Calculated properties

With PBE+D3(BJ), we obtain for ZnSiN2 (zinc silicon nitride) (R3m) a lattice constant a of 3.057 Å, a lattice constant c of 15.60 Å, a density of 4.793 g/cm³, a mean distance to the nearest neighbour of 1.780 Å, a shortest distance from Si to its first shell of neighbours of 1.652 Å and a longest distance from Si to its first shell of neighbours of 1.652 Å.

Calculations on CdZnS2 (P-4m2) (-1.2% (001) biaxial strain) with GGA-PBEsol yield a lattice constant a of 3.881 Å, a lattice constant c of 5.741 Å, a density of 4.646 g/cm³, a mean distance to the nearest neighbour of 2.373 Å, a shortest distance from Cd to its first shell of neighbours of 2.504 Å and a longest distance from Cd to its first shell of neighbours of 2.504 Å.

With GGA-PBEsol, we obtain for zircon lutetium vanadate (pressure: 9 GPa) a lattice constant a of 6.879 Å, a lattice constant c of 6.102 Å, a density of 6.668 g/cm³, a mean distance to the nearest neighbour of 1.775 Å, a shortest distance from V to its first shell of neighbours of 1.694 Å and a longest distance from V to its first shell of neighbours of 1.694 Å. When LuVO4 (zircon type, I41/amd) at ambient pressure is measured, the density is 6.23 g/cm³. When LuVO4 (zircon, I41/amd) at ambient pressure is measured, a = 7.026, c = 6.231 Å.

With GGA-PBEsol, we obtain for cubic barium difluoride a lattice constant a of 6.164 Å, a density of 4.973 g/cm³, a mean distance to the nearest neighbour of 2.669 Å, a shortest distance from F to its first shell of neighbours of 2.669 Å and a longest distance from F to its first shell of neighbours of 2.669 Å. In experiments on it, a = 6.2 Å (cubic, 300 K) and the density is 4.893 g/cm³ (CaF2 type).